baddeleyite (ZrO₂), Mg-Ti pair (Mg_Zr–Ti_Zr), charge -1, spin 1/2, about C1 symmetry, nucleus: Zr with 7 O at 2.03 to 2.26 Å, 2.21 Å from the atom with the most spin / PBEsol on HSE06 geometries (remark: this charge is never the stable one; the isotropic part lacks core polarization) / axial ⁹¹Zr hyperfine coupling b (A∥ = a + 2b): 0.40 MHz
ordered Hf₀.₅Zr₀.₅O₂ (space group Pc, No. 7), Ga-Ta pair (Ga_Hf–Ta_Hf), polar orthorhombic phase, Hf and Zr in alternate (001) planes, charge +1, spin 1/2, about C1 symmetry, nucleus: Zr with 7 O at 2.01 to 2.35 Å, 2.35 Å from the atom with the most spin / HSE06 (remark: a lower, rearranged state exists; the isotropic part lacks core polarization) / axial ⁹¹Zr hyperfine coupling b (A∥ = a + 2b): -0.39 MHz